Computed values

With r²SCAN, we obtain for Mg₄Ag₆InHg [P2₁/m] (superlattice, 2/2 stacking) a density of states within about 0.4 eV of the Fermi level of 0.236 states/eV per atom.